Calculated properties

| compound | case | functional | DOS within ~0.2 eV of E_F [states/eV per atom] |
|---|---|---|---|
| TaS2 | sheet, bilayer, 180° twist, S on top of Ta | rev-vdW-DF2 | 0.752 |
| NbS2 | sheet, bilayer, 180° twist, S above a hollow site | DFT-PBE | 0.821 |